Relaxed structures from a DFT study of interstitial N near the interface of amorphous Al2O3 on amorphous InGaZn4O7

They can include metastable forms and reference structures, such as a clean host or a free molecule. Learned potentials proposed many of the starting structures, and made any amorphous part.

A periodic cell (Al52Ga11In11NO155Zn44, charge -1), relaxed in r2SCAN:
274
Lattice="11 0 0 0 11 0 0 0 25.5228" pbc="T T T"
Al 3.631 1.348 0.022
Zn 3.573 4.41 0.051
Zn 0.56 1.325 0.197
O 5.532 3.914 0.175
O 8.554 7.722 0.159
Al 10.68 4.572 0.357
Zn 2.215 6.99 0.419
Zn 5.079 8.615 0.379
Ga 6.643 0.474 0.54
Zn 10.5 7.89 0.473
O 7.005 9.706 0.578
In 7.547 5.78 0.67
O 3.205 8.845 0.791
Zn 8.616 2.263 1.449
O 2.973 5.595 1.436
O 5.987 7.17 1.416
O 3.957 1.836 1.691
O 10.42 1.518 1.81
O 6.871 1.327 2.146
O 7.751 3.941 2.057
O 10.84 4.448 2.144
O 0.872 7.579 2.099
In 7.733 8.413 2.109
In 5.694 3.164 2.276
Zn 4.446 6.495 2.388
O 8.648 6.549 2.537
Zn 1.344 5.671 2.593
Zn 2.364 8.889 2.647
Zn 10.744 10.839 2.775
O 9.534 9.321 2.9
O 1.679 10.672 2.909
Ga 3.047 0.923 3.049
Zn 0.317 2.728 3.15
O 4.826 4.838 3.306
Zn 10.47 7.658 3.539
In 8.928 4.778 3.628
O 3.785 7.887 3.616
O 6.933 9.56 3.622
O 2.143 2.4 3.777
Zn 6.264 0.606 3.889
O 4.372 10.959 3.857
O 5.495 2.5 4.357
O 1.946 5.438 4.442
Zn 5.286 8.88 4.455
Ga 8.622 9.988 4.554
O 10.254 0.123 4.734
O 10.17 3.3 4.682
In 3.393 3.793 4.681
Zn 5.694 5.691 4.815
O 0.885 8.332 4.854
O 9.953 6.23 4.989
Zn 2.58 7.292 5.066
O 7.534 4.981 5.245
O 7.671 0.408 5.345
Zn 0.892 10.251 5.36
O 6.277 7.321 5.565
In 0.361 4.762 5.715
O 8.885 8.553 5.678
Zn 4.239 0.363 5.773
Zn 9.414 1.55 5.867
Ga 8.053 6.815 5.878
O 4.627 4.612 6.094
O 2.396 0.127 6.221
In 6.421 3.194 6.167
O 5.175 9.707 6.196
O 1.843 3.522 6.575
In 10.668 7.854 6.59
O 3.246 7.743 6.806
Zn 6.684 10.765 6.932
O 5.387 1.412 7.006
Zn 1.514 1.593 7.002
O 8.186 2.449 7.118
Zn 5.306 8.133 7.29
O 0.552 6.101 7.388
O 0.58 9.523 7.365
O 10.675 1.443 7.505
Zn 2.623 9.497 7.595
O 8.686 6.851 7.668
Zn 4.667 5.054 7.983
Zn 2.371 6.693 8.144
O 6.239 4.005 8.195
O 6.804 9.563 8.446
Zn 9.679 2.842 8.491
Ga 1.939 3.787 8.451
Zn 4.232 1.181 8.56
O 5.516 6.719 8.59
Zn 10.958 10.856 8.628
O 2.518 2.067 8.801
Zn 7.009 2.314 8.756
Zn 7.249 5.617 8.87
Zn 10.162 5.695 8.858
O 3.849 10.302 8.907
O 3.065 5.09 9.051
O 0.285 3.906 9.213
In 8.417 8.466 9.203
O 8.736 4.467 9.338
O 2.107 8.036 9.456
O 9.472 10.2 9.718
O 5.711 1.375 9.889
O 10.203 7.29 9.999
O 8.555 2.055 10.075
Zn 5.731 10.207 10.05
O 1.107 10.975 10.223
O 7.484 7.061 10.446
Zn 5.528 7.208 10.467
Ga 0.909 7.383 10.691
In 2.829 9.625 10.682
Ga 8.526 0.401 10.856
In 2.087 1.677 10.932
Ga 8.378 3.691 11.1
Zn 0.218 4.34 11.19
O 4.731 8.811 11.166
Ga 5.41 2.521 11.298
O 3.651 3.097 11.255
O 6.562 3.982 11.325
Zn 3.165 5.021 11.251
O 1.416 5.777 11.333
Zn 10.761 10.024 11.449
O 7.158 10.363 11.394
O 3.407 0.301 11.836
O 9.514 4.992 11.844
Zn 8.906 6.991 11.798
O 1.206 8.755 11.894
O 0.662 2.695 12.101
O 9.728 0.442 12.255
O 5.294 6.347 12.331
O 9.493 8.694 12.592
O 8.425 2.657 12.879
Zn 6.734 5.2 12.927
N 4.141 5.487 12.863
O 5.694 1.647 12.989
Zn 4.924 8.201 13.011
Zn 7.902 9.71 13.078
Ga 10.162 2.042 13.16
Al 4.167 0.706 13.347
Zn 0.209 8.491 13.601
Zn 4.284 3.619 13.659
O 8.117 6.322 13.693
Zn 9.872 5.411 13.792
O 3.288 7.807 14.008
O 3.308 1.953 14.131
Ga 7.115 2.297 14.141
Zn 1.559 2.771 14.097
O 6.51 8.538 14.13
O 4.337 10.223 14.323
O 0.239 1.313 14.42
O 10.499 3.739 14.43
O 6.293 3.986 14.411
O 0.116 6.777 14.36
O 2.578 4.43 14.478
Al 3.182 6.122 14.484
O 7.262 10.877 14.603
O 1.29 9.749 14.697
Al 7.582 7.382 15.021
Al 2.939 9.211 14.971
Al 5.859 9.929 15.269
Al 0.376 0.017 15.516
O 7.886 1.96 15.856
O 4.313 5.64 15.907
O 9.733 10.432 15.948
Al 5.972 4.743 16.049
Al 8.184 0.25 16.052
Al 10.817 3.802 16.134
O 2.087 6.337 16.122
O 6.653 6.433 16.149
Al 0.393 6.776 16.076
O 8.903 7.845 16.085
Al 3.074 4.149 16.235
O 4.691 3.265 16.299
O 1.505 3.195 16.372
O 5.419 0.243 16.598
O 3.255 8.883 16.627
O 10.322 5.474 16.697
O 6.338 8.955 16.69
O 7.514 4.275 17.004
Al 9.766 9.002 17.014
O 0.932 0.474 17.054
O 0.391 8.294 17.064
Al 4.915 1.805 17.219
O 9.915 2.936 17.311
Al 3.426 6.37 17.446
Al 1.603 1.924 17.613
Al 8.035 2.643 17.559
Al 8.723 5.44 17.588
Al 6.4 7.447 17.724
Al 1.992 8.783 17.808
O 7.774 10.978 17.78
O 3.312 1.53 17.984
O 3.063 4.664 17.97
Al 6.097 10.235 17.993
O 6.264 2.388 18.273
O 5.017 6.482 18.368
O 7.772 6.607 18.544
O 2.473 7.296 18.623
O 9.562 9.483 18.719
O 2.204 10.09 18.944
O 1.131 2.88 19.029
O 8.833 1.922 19.12
O 5.94 8.792 19.066
Al 10.238 3.1 19.158
O 9.223 4.619 19.156
Al 8.966 0.16 19.267
Al 3.359 0.363 19.326
O 5.129 0.16 19.352
Al 2.531 4.149 19.564
Al 5.802 3.109 19.786
Al 5.203 5.94 20.047
O 3.992 3.08 20.145
O 6.479 4.713 20.094
O 1.148 5.313 20.058
Al 10.036 8.537 20.103
Al 8.172 5.662 20.158
O 0.752 8.419 20.239
O 10.712 0.286 20.33
Al 2.032 6.999 20.328
O 9.31 7.045 20.469
Al 1.206 10.168 20.501
O 3.588 5.566 20.622
Al 5.045 8.645 20.579
O 7.792 10.808 20.59
Al 6.144 0.34 20.892
O 2.495 0.441 20.88
O 10.521 3.071 20.998
O 3.328 8.334 21.002
O 5.955 2.064 21.204
O 5.863 7.154 21.178
Al 0.568 4.414 21.438
Al 10.755 1.468 21.713
O 9.56 9.209 21.69
O 5.317 9.983 21.672
Al 4.301 2.605 21.885
O 2.185 3.784 22.028
O 8.395 5.564 22.034
O 1.848 6.63 22.143
Al 9.044 7.308 22.205
Al 8.434 10.491 22.266
O 0.974 10.085 22.44
Al 3.293 5.333 22.504
O 9.248 1.142 22.57
Al 2.366 0.332 22.666
O 3.995 1.146 22.84
O 4.721 4.079 22.823
Al 2.991 8.059 22.767
O 6.854 0.308 23.019
O 1.082 1.647 22.964
O 10.797 4.832 22.989
O 7.638 7.96 22.991
Al 5.988 7.213 23.075
O 4.228 6.813 23.16
Al 8.962 4.587 23.348
O 10.449 7.492 23.294
O 7.556 3.382 23.401
Al 10.627 9.307 23.416
Al 5.087 10.542 23.408
O 3.292 9.818 23.502
Al 7.895 1.664 23.576
Al 0.835 6.358 23.679
Al 1.655 3.283 23.784
O 8.977 9.945 23.937
Al 6.047 4.222 24.003
O 2.287 5.09 24.089
O 5.762 8.846 24.101
O 6.558 5.88 24.193
O 1.951 7.851 24.239
Al 7.704 8.876 24.563
O 3.044 2.757 24.763
Al 2.128 9.556 25.014
O 5.056 0.384 25.106
O 0.413 3.164 25.122
O 9.074 4.719 25.131
O 0.306 9.513 25.133
O 7.994 1.474 25.298
O 2.179 0.333 25.393
O 0.341 6.139 25.443

A periodic cell (Al52Ga11In11NO155Zn44, charge +5), relaxed in r2SCAN:
274
Lattice="11 0 0 0 11 0 0 0 25.5228" pbc="T T T"
O 2.187 0.329 0.055
Al 3.629 1.362 0.063
Zn 3.61 4.373 0.11
Zn 0.556 1.353 0.173
O 5.556 3.932 0.183
Zn 2.379 6.846 0.183
O 8.572 7.767 0.195
Al 10.662 4.62 0.368
Zn 5.103 8.667 0.361
Ga 6.671 0.505 0.488
Zn 10.544 7.924 0.473
In 7.542 5.835 0.642
O 6.992 9.726 0.584
O 3.21 8.784 0.76
Zn 8.641 2.317 1.391
O 3.001 5.617 1.467
O 6.02 7.22 1.456
O 3.978 1.885 1.726
O 10.438 1.562 1.832
O 7.78 4.004 2.045
O 6.917 1.35 2.105
O 0.823 7.633 2.134
In 7.751 8.473 2.12
In 5.749 3.182 2.247
O 10.828 4.501 2.174
Zn 4.484 6.504 2.386
Zn 1.337 5.758 2.549
Zn 2.366 8.842 2.566
O 8.704 6.653 2.661
Zn 10.712 10.887 2.735
Ga 3.054 0.944 3.027
O 9.535 9.376 2.992
O 1.685 10.647 3.038
Zn 0.331 2.785 3.152
O 4.865 4.833 3.335
Zn 10.439 7.64 3.527
In 8.952 4.809 3.622
O 3.796 7.886 3.633
O 6.961 9.619 3.701
Zn 6.351 0.588 3.811
O 2.15 2.389 3.845
O 4.417 10.973 3.819
O 5.621 2.429 4.33
Zn 5.275 8.902 4.407
O 1.915 5.468 4.453
In 3.368 3.877 4.626
Ga 8.707 9.977 4.636
O 10.186 3.327 4.73
O 10.32 0.146 4.797
Zn 5.742 5.72 4.828
O 0.935 8.353 4.87
Zn 1.111 10.305 5.034
O 9.944 6.295 5.105
Zn 2.614 7.285 5.08
O 7.558 4.985 5.267
O 7.73 0.431 5.379
O 6.345 7.348 5.595
Zn 4.301 0.494 5.67
In 0.356 4.802 5.764
Zn 9.456 1.558 5.863
Ga 8.134 6.813 5.929
O 8.901 8.628 5.888
In 6.477 3.197 6.107
O 4.668 4.553 6.071
O 2.447 0.169 6.172
O 5.057 9.703 6.178
In 10.765 7.911 6.591
O 1.828 3.573 6.67
Zn 1.556 1.655 6.893
O 3.341 7.648 6.862
Zn 6.657 10.71 6.861
O 5.431 1.383 7.001
O 8.226 2.421 7.117
Zn 5.366 8.104 7.257
Zn 2.822 9.532 7.361
O 10.734 1.464 7.501
O 0.573 6.122 7.482
O 0.865 9.297 7.599
O 8.693 6.762 7.77
Zn 4.698 5.031 7.938
O 6.291 3.951 8.173
Zn 2.339 6.753 8.235
O 6.686 9.44 8.343
Zn 0.083 10.798 8.446
Zn 4.221 1.086 8.498
Zn 9.787 2.815 8.526
Ga 1.986 3.784 8.531
O 5.633 6.654 8.525
Zn 7.011 2.223 8.695
Zn 7.332 5.501 8.832
O 2.598 2.065 8.867
O 3.87 10.193 8.889
Zn 10.267 5.668 8.973
O 3.159 5.059 9.112
In 8.278 8.357 9.157
O 8.836 4.357 9.33
O 0.438 3.945 9.49
O 9.541 9.995 9.492
O 5.724 1.244 9.822
O 2.354 7.566 9.938
O 8.617 1.877 9.998
Zn 5.654 10.1 10.002
O 1.16 10.912 10.101
O 10.357 7.031 10.392
Zn 5.519 7.151 10.405
O 7.52 6.919 10.47
Ga 8.557 0.169 10.602
In 2.821 9.483 10.616
In 2.123 1.618 10.915
Ga 8.432 3.503 11.037
Zn 3.456 5.075 11.149
Ga 1.041 7.119 11.113
Zn 10.862 9.854 11.078
O 7.262 10.038 11.135
O 6.614 3.725 11.221
O 4.767 8.747 11.213
Ga 5.392 2.326 11.258
O 3.726 3.119 11.523
Zn 0.375 4.276 11.488
O 3.305 0.143 11.783
Zn 8.934 6.725 11.817
O 9.531 4.751 11.889
O 4.923 6.063 11.97
O 1.04 8.718 12.023
O 0.612 2.438 12.103
O 1.703 5.653 12.095
O 9.633 10.95 12.133
Zn 6.382 5.06 12.693
O 5.579 1.224 12.812
O 8.527 2.404 12.841
Ga 10.171 1.53 12.918
Zn 4.827 7.854 12.989
Zn 7.767 9.68 12.959
Al 4.004 0.43 13.342
O 9.068 8.206 13.317
Zn 4.171 3.234 13.704
O 7.837 5.869 13.742
Zn 0 8.531 13.697
Ga 7.044 1.811 13.834
Zn 9.271 4.627 13.838
O 3.12 7.529 13.898
O 6.133 3.561 13.997
Al 2.074 6.072 13.998
O 3.098 1.677 14.1
O 6.456 8.421 14.129
Zn 1.413 2.618 14.208
O 2.833 4.471 14.305
O 0.433 6.762 14.37
O 4.255 9.993 14.388
O 10.967 1.207 14.475
O 10.789 3.894 14.512
O 7.246 10.887 14.547
Al 7.948 7.44 14.575
O 1.244 9.666 14.757
Al 2.855 8.935 14.95
Al 5.849 9.858 15.288
Al 0.267 10.91 15.566
O 7.498 2.11 15.692
Al 6.411 3.693 15.775
N 5.677 5.662 15.813
O 9.562 10.337 15.931
O 4.449 5.833 15.97
Al 8.112 0.441 16.082
O 4.671 3.202 16.136
O 2.084 6.019 16.107
O 6.373 6.646 16.052
Al 0.459 6.721 16.144
Al 10.88 3.842 16.237
Al 3.04 4.306 16.168
O 8.859 7.482 16.155
O 1.585 3.187 16.287
O 5.409 0.272 16.571
O 3.118 8.456 16.624
O 7.757 4.425 16.683
O 10.424 5.478 16.822
O 6.48 9.074 16.77
O 0.879 0.455 17.046
O 0.3 8.284 17.027
Al 9.612 8.904 17
Al 4.895 1.825 17.248
O 9.942 2.851 17.291
Al 8.722 5.777 17.364
Al 1.609 1.909 17.547
Al 3.347 6.6 17.455
O 7.773 0.218 17.798
O 3.293 1.56 17.945
Al 8.179 3.058 17.911
O 3.222 4.763 17.914
Al 1.86 8.792 17.881
Al 6.318 7.74 17.959
Al 6.146 10.439 18.041
O 6.29 2.707 18.169
O 4.919 6.749 18.409
O 7.664 6.7 18.455
O 2.26 7.258 18.637
O 9.419 9.485 18.663
O 1.162 2.954 18.909
O 2.287 10.12 18.911
O 8.994 4.543 18.957
O 5.876 9.03 19.138
Al 10.34 3.118 19.188
Al 8.97 0.248 19.28
O 5.175 0.438 19.3
Al 3.372 0.457 19.342
O 8.873 2.027 19.253
Al 2.542 4.229 19.466
Al 5.717 3.22 19.776
O 6.398 4.836 20.042
O 1.118 5.29 20.049
O 3.923 3.139 20.112
Al 8.11 5.661 20.097
Al 5.122 6.056 20.054
O 0.691 8.486 20.142
Al 9.964 8.574 20.054
O 10.693 0.311 20.277
Al 1.951 7.004 20.356
O 9.26 7.045 20.369
Al 1.194 10.201 20.474
O 3.529 5.633 20.618
Al 4.952 8.752 20.628
O 7.758 10.878 20.563
O 2.444 0.511 20.851
Al 6.147 0.484 20.951
O 10.614 3.097 20.986
O 3.232 8.395 20.994
O 5.911 2.21 21.202
O 5.798 7.269 21.17
Al 0.633 4.431 21.488
O 9.491 9.213 21.639
O 5.2 10.139 21.631
Al 10.76 1.477 21.713
Al 4.21 2.708 21.893
O 8.397 5.566 21.969
O 2.229 3.801 22.115
O 1.785 6.635 22.147
Al 9.005 7.328 22.143
Al 8.411 10.532 22.229
O 0.935 10.116 22.386
O 9.238 1.174 22.53
Al 3.287 5.393 22.545
Al 2.344 0.376 22.64
O 3.95 1.221 22.831
O 4.707 4.164 22.831
Al 2.924 8.134 22.76
O 6.82 0.391 22.948
O 1.06 1.661 23.008
O 10.799 4.851 23.004
O 7.623 7.944 23.001
Al 5.95 7.277 23.083
O 4.176 6.908 23.163
Al 8.954 4.631 23.331
O 10.399 7.524 23.258
O 7.554 3.437 23.398
Al 10.599 9.339 23.397
Al 5.043 10.628 23.398
Al 7.895 1.719 23.537
O 3.236 9.893 23.518
Al 0.757 6.397 23.668
Al 1.647 3.308 23.839
O 8.944 9.98 23.896
Al 6.044 4.265 23.996
O 5.753 8.927 24.067
O 2.307 5.165 24.152
O 6.505 5.936 24.208
O 1.878 7.915 24.211
Al 7.709 8.891 24.551
O 3.021 2.765 24.812
Al 2.106 9.589 25.047
O 5.058 0.434 25.102
O 9.068 4.785 25.122
O 0.278 9.577 25.116
O 0.397 3.204 25.157
O 8.022 1.498 25.257
O 0.352 6.18 25.457

A periodic cell (Al52Ga11In11NO155Zn44, charge +5), relaxed in r2SCAN:
274
Lattice="11 0 0 0 11 0 0 0 25.5228" pbc="T T T"
O 2.199 0.342 0.071
Al 3.639 1.376 0.074
Zn 3.628 4.386 0.105
Zn 0.566 1.363 0.176
O 5.574 3.951 0.185
Zn 2.395 6.858 0.187
O 8.578 7.777 0.206
Al 10.684 4.631 0.38
Zn 5.108 8.678 0.385
Ga 6.676 0.52 0.5
Zn 10.553 7.935 0.469
In 7.55 5.843 0.65
O 6.997 9.742 0.609
O 3.217 8.799 0.773
Zn 8.65 2.331 1.398
O 3.013 5.626 1.468
O 6.03 7.228 1.469
O 3.986 1.902 1.734
O 10.445 1.574 1.836
O 6.924 1.367 2.116
O 7.787 4.016 2.054
O 0.83 7.642 2.136
In 7.759 8.48 2.135
O 10.843 4.512 2.183
In 5.756 3.196 2.254
Zn 4.491 6.513 2.393
Zn 1.352 5.77 2.555
Zn 2.368 8.853 2.576
O 8.714 6.661 2.669
Zn 10.715 10.899 2.741
Ga 3.059 0.953 3.029
O 9.542 9.386 3.003
O 1.689 10.658 3.043
Zn 0.341 2.794 3.158
O 4.874 4.845 3.341
Zn 10.447 7.647 3.527
In 8.962 4.817 3.629
O 3.802 7.894 3.638
O 6.968 9.628 3.714
Zn 6.356 0.599 3.816
O 4.422 10.98 3.818
O 2.157 2.397 3.851
O 5.611 2.44 4.342
Zn 5.277 8.917 4.409
O 1.929 5.474 4.456
In 3.383 3.879 4.63
Ga 8.713 9.987 4.648
O 10.194 3.335 4.736
O 10.326 0.157 4.806
Zn 5.749 5.732 4.834
O 0.947 8.363 4.868
Zn 1.118 10.316 5.038
O 9.954 6.305 5.108
Zn 2.624 7.29 5.085
O 7.565 4.993 5.271
O 7.735 0.443 5.386
O 6.355 7.36 5.598
Zn 4.306 0.514 5.666
In 0.369 4.81 5.764
Zn 9.459 1.568 5.872
Ga 8.144 6.821 5.929
O 8.912 8.639 5.902
In 6.48 3.21 6.114
O 4.675 4.568 6.077
O 2.454 0.183 6.174
O 5.046 9.713 6.182
In 10.781 7.92 6.589
O 1.837 3.578 6.673
Zn 1.552 1.662 6.892
O 3.348 7.652 6.867
Zn 6.651 10.721 6.858
O 5.433 1.395 7.007
O 8.229 2.435 7.124
Zn 5.368 8.108 7.254
Zn 2.838 9.543 7.357
O 10.735 1.47 7.51
O 0.585 6.13 7.479
O 0.88 9.307 7.598
O 8.697 6.76 7.768
Zn 4.694 5.037 7.946
O 6.29 3.96 8.185
Zn 2.347 6.758 8.241
O 6.681 9.446 8.332
Zn 4.221 1.1 8.501
Zn 9.785 2.825 8.535
Ga 1.987 3.789 8.533
O 5.629 6.661 8.528
Zn 0.092 10.802 8.451
Zn 7.011 2.233 8.703
Zn 7.33 5.512 8.834
O 2.596 2.071 8.876
O 3.873 10.204 8.896
Zn 10.266 5.67 8.957
O 3.16 5.06 9.125
In 8.28 8.372 9.13
O 8.829 4.369 9.347
O 0.43 3.949 9.478
O 9.544 10.002 9.491
O 5.719 1.262 9.829
O 2.373 7.567 9.946
O 8.616 1.892 10.004
Zn 5.645 10.104 9.99
O 1.164 10.909 10.109
O 7.521 6.938 10.449
O 10.38 7.033 10.367
Zn 5.521 7.151 10.412
Ga 8.567 0.183 10.601
In 2.824 9.486 10.621
In 2.125 1.618 10.918
Ga 8.428 3.51 11.056
Ga 1.053 7.118 11.111
Zn 10.862 9.853 11.087
O 7.249 10.068 11.112
Zn 3.462 5.072 11.166
O 4.77 8.747 11.223
Ga 5.388 2.33 11.272
O 6.612 3.727 11.263
Zn 0.371 4.278 11.472
O 3.723 3.12 11.55
O 3.311 0.147 11.788
Zn 8.948 6.737 11.765
O 9.532 4.766 11.894
O 4.937 6.054 11.986
O 1.041 8.713 12.029
O 0.614 2.446 12.097
O 1.701 5.647 12.095
O 9.639 10.961 12.127
Zn 6.395 5.055 12.733
O 5.573 1.242 12.837
O 8.52 2.383 12.843
Ga 10.174 1.541 12.922
Zn 7.725 9.668 12.917
Zn 4.81 7.838 12.993
O 9.056 8.214 13.217
Al 4.006 0.422 13.349
Zn 4.176 3.222 13.747
Zn 10.979 8.515 13.692
O 7.835 5.877 13.768
Ga 7.052 1.824 13.85
Zn 9.336 4.742 13.854
O 3.099 7.511 13.901
Al 2.046 6.061 14.008
O 3.105 1.657 14.129
O 6.161 3.548 14.069
O 6.449 8.409 14.135
Zn 1.425 2.61 14.199
O 2.808 4.458 14.312
O 0.381 6.721 14.345
O 4.244 9.97 14.384
O 0.004 1.183 14.454
O 10.762 3.835 14.496
Al 7.99 7.474 14.535
O 7.215 10.878 14.514
O 1.23 9.63 14.773
Al 2.845 8.914 14.956
Al 5.833 9.828 15.287
Al 0.282 10.905 15.565
O 7.545 2.044 15.77
Al 6.353 3.711 15.849
N 5.688 5.66 15.865
O 9.583 10.337 15.924
Al 8.109 0.323 16.023
O 4.454 5.865 15.959
O 8.947 7.607 16.012
O 4.61 3.196 16.126
O 2.036 6.028 16.102
O 6.416 6.615 16.116
Al 0.369 6.703 16.13
Al 10.836 3.775 16.221
Al 2.978 4.321 16.174
O 1.552 3.171 16.297
O 5.37 0.236 16.573
O 3.132 8.451 16.631
O 10.354 5.416 16.773
O 6.569 9.112 16.773
O 7.698 4.265 16.854
Al 9.631 8.899 16.997
O 0.86 0.446 17.058
O 0.304 8.254 17.058
Al 4.799 1.79 17.207
O 9.897 2.787 17.287
Al 3.359 6.612 17.456
Al 1.553 1.91 17.583
Al 8.748 5.491 17.581
Al 8.064 2.551 17.669
O 7.784 0.35 17.774
O 3.21 4.778 17.907
Al 6.385 7.722 17.943
Al 1.857 8.774 17.887
O 3.241 1.543 17.967
O 6.184 2.584 18.135
Al 6.152 10.448 18.053
O 7.726 6.669 18.413
O 4.952 6.754 18.401
O 2.288 7.261 18.655
O 9.4 9.52 18.658
O 1.107 2.99 18.911
O 2.265 10.106 18.917
O 9.197 4.668 19.133
O 5.939 9.012 19.131
Al 10.249 3.162 19.207
Al 9.001 0.265 19.328
Al 3.358 0.43 19.349
O 5.15 0.373 19.329
O 8.807 2.048 19.27
Al 2.534 4.24 19.465
Al 5.729 3.208 19.739
O 6.431 4.822 20.017
Al 5.148 6.047 20.046
O 3.929 3.157 20.099
O 1.139 5.308 20.076
Al 9.944 8.612 20.069
Al 8.137 5.673 20.175
O 0.672 8.481 20.151
O 10.688 0.319 20.28
Al 1.966 7.011 20.368
O 9.164 7.137 20.413
Al 1.192 10.192 20.484
O 3.553 5.645 20.623
Al 4.984 8.744 20.618
O 7.759 10.877 20.572
O 2.432 0.514 20.85
Al 6.141 0.477 20.966
O 10.606 3.082 21.007
O 3.252 8.412 20.993
O 5.917 2.209 21.175
O 5.822 7.256 21.171
Al 0.634 4.415 21.485
Al 10.773 1.475 21.733
O 9.522 9.261 21.673
O 5.235 10.109 21.655
Al 4.227 2.722 21.877
O 8.421 5.593 22.019
O 2.241 3.808 22.117
O 1.809 6.664 22.159
Al 9.006 7.361 22.182
Al 8.405 10.542 22.255
O 0.944 10.132 22.391
O 9.246 1.176 22.545
Al 3.304 5.406 22.54
Al 2.358 0.387 22.64
O 3.97 1.226 22.807
O 4.727 4.173 22.826
Al 2.94 8.149 22.762
O 6.824 0.41 22.956
O 1.076 1.668 23.023
O 10.823 4.859 23.01
O 7.621 7.989 23.012
Al 5.959 7.294 23.092
O 4.192 6.923 23.166
O 10.411 7.543 23.277
O 7.572 3.451 23.404
Al 8.985 4.633 23.354
Al 10.602 9.364 23.403
Al 5.052 10.632 23.41
Al 7.904 1.733 23.547
O 3.245 9.911 23.525
Al 0.774 6.411 23.67
Al 1.667 3.322 23.842
O 8.945 9.998 23.927
Al 6.059 4.282 23.995
O 5.756 8.939 24.095
O 2.329 5.177 24.153
O 6.519 5.954 24.214
O 1.896 7.931 24.222
Al 7.708 8.911 24.577
O 3.045 2.775 24.806
O 5.066 0.451 25.107
O 9.086 4.789 25.14
O 0.289 9.594 25.121
Al 2.117 9.604 25.055
O 0.421 3.217 25.166
O 8.026 1.513 25.267
O 0.369 6.19 25.459
